Computed values

PBEsol gives the (10-10) surface of WN (space group P63mc) (10.0 Å film) a density of states within about 0.4 eV of the Fermi energy of 0.599 states/eV per atom.

PBEsol gives substitutional tellurium on the arsenic site (next to 4 Ga) in trigonal AlGa2PAs2 (space group P3m1) (1 out of 8) (remark: doubtful: it includes the strain energy of another functional's geometry) a ΔE_sub of 0.96 eV.

r2SCAN gives the (001) surface of ScAu2 (space group I4/mmm) (17.6 Å film) a work function φ of 4.81 eV.

LDA gives trigonal MoPtSe3Te (space group P3m1) a density of states within about 0.4 eV of the Fermi energy of 0.476 states/eV per atom.

PBE gives a (110)-oriented monoclinic MoWN surface (space group P2/m) (film 7.4 angstroms in thickness) a work function φ of 4.04 eV.

r2SCAN gives substitutional carbon on the nitrogen site (site 2 of 2) in monoclinic Al5ScN6 (space group C2/m) (1 out of 18) a ΔE_sub of 4.58 eV.

vdW-DF gives orthorhombic VTaO4 (space group Cmmm) a density of states within about 0.2 eV of the Fermi energy of 0.504 states/eV per atom, a spin polarisation near the Fermi level of 91.38 % and a maximum site-projected spin moment of 1.713 μ_B.

PBE gives Bi substituting for Sn in SnGe5Si2 (space group P3m1) (1 in 4) (remark: doubtful) a density of states within about 0.4 eV of the Fermi energy of 0.130 states/eV per atom.

r2SCAN predicts that A15 trichromium silicide has a density of states within about 0.4 eV of the Fermi energy of 0.672 states/eV per atom.

LDA+SOC predicts that a two-dimensional crystal of monoclinic molybdenum sulfoselenide (space group Pm) (2L) (remark: doubtful) has a CBM depth below vacuum of 4.36 eV.

PBEsol predicts that a (0001)-oriented trigonal Ga3Pt2 surface (space group P-3m1) (film 5.2 angstroms in thickness) has a work function φ of 4.63 eV.

PW91 gives zinc blende gallium monophosphide an E_form of -0.42 eV per atom. In experiments on it, the formation enthalpy is -102 kJ/mol (cubic).